{"compound": "Al6WO12", "space_group": "R-3", "method": "a learned potential, at 300 K with vibrations, on a structure that the potential relaxed and DFT didn't", "MLIP atomic volume at 300 K with phonon contributions [Å3/atom]": 8.89}
{"compound": "cobalt distannide", "space_group": "I4/mcm", "method": "r2SCAN", "maximum atomic magnetic moment μ_max [μB]": 0.59, "magnetization [T]": 0.00, "absolute value of the spin polarization at EF [%]": 0.00, "FM stabilisation energy against the most favourable competing order [meV per magnetic atom]": -18}
{"compound": "HgGa2S2", "space_group": "Pbca", "method": "r²SCAN+rVV10", "volume per atom [Å3/atom]": 23.8}
{"compound": "mercury(II) phosphide", "space_group": "R-3m", "method": "r²SCAN+rVV10", "calculated bandgap energy [eV]": 1.44}
{"compound": "Co5Al2Te3", "space_group": "P-3m1", "method": "r²SCAN+rVV10", "remark": "the magnetic order is undecided", "net magnetic moment μ [μ_B/atom]": 0.00}
{"compound": "Ag2ZnRuO4", "space_group": "P2/m", "method": "r2SCAN", "volume per atom [Å3/atom]": 12.8}
{"compound": "LiSrCuO2", "space_group": "Cm", "method": "r2SCAN", "volume per atom [Å3/atom]": 13.8}
{"compound": "TaIr", "space_group": "Cmcm", "method": "r2SCAN", "E_f [eV per atom]": -0.65}
{"compound": "Sc2S5", "space_group": "P-1", "method": "r²SCAN+rVV10", "ρ_calc [g/cc]": 2.59, "energy relative to competing phases [meV atom⁻¹]": 173, "energy of cohesion [eV per atom]": 4.81}
{"compound": "In4WO5", "space_group": "P2_1/c", "method": "r2SCAN", "ρ_calc [g/cc]": 7.26, "energy relative to competing phases [meV atom⁻¹]": 44, "energy of cohesion [eV per atom]": 4.69, "DOS(EF) [per eV per atom]": 0.11}
{"compound": "iron phosphate", "space_group": "I-4", "method": "r²SCANh", "calculated bandgap energy [eV]": 4.03}
{"compound": "AuScGeO5", "space_group": "Cm", "method": "r2SCAN", "net magnetic moment μ [μ_B/atom]": 0.00}